Computed values

compound, symmetry, case, method, remark, calculated band gap [eV], experiment
KCrO2, P63/mmc, "(11-20) surface, 7.6 Å film", DFT-r2SCAN, not the ground state, 0.92, -
AuCuKRbCl2Br4, #119, -, DFT-r2SCAN, doubtful: two programs disagree under PBEsol, 0.40, -
(010) Al2CuPtRu2 surface, #65, 12.6 Å film, DFT-PBEsol, -, 0.00, -
Nb, -, "(111) film, about 11 Å thick, with Ti for the outermost Nb", rev-vdW-DF2, -, 0.00, -
(110) ZnIr3Fe2 surface, #123, 3.8 Å film, DFT-HSE06, -, 0.00, -
(10-11) Sn4Ti7 surface, #166, 4.8 Å film, r2SCAN+D3(BJ)-ATM, -, 0.00, -
(101) theta-CuAl2 surface, -, 5.6 Å film, DFT-r2SCAN, -, 0.00, "bulk CuAl2 (CuAl2 type, I4/mcm): band gap = 0 eV (a metal, no gap)"
In2GeSTe2, I4mm, "(110) surface, 11.8 Å film", MS0, -, 0.00, -
UReB4, Cmmm, "(010) surface, 13.9 Å film", HSEsol, -, 0.00, -
CuPt6Co5, -, "(010) surface slab, about 11 Å thick ({110} on the underlying tetragonal axes), with Ni for the outermost Co", HISS, -, 0.00, -
rhodium(III) oxide(II), -, "(100) facet, 10.8 Å film", r2SCAN+SOC, -, 0.77, "bulk Rh2O3 (I, R-3c): band gap = 1.4 eV"
InSb3Se6, P21/m, "(010) surface, 4.1 Å film", N12, -, 1.25, -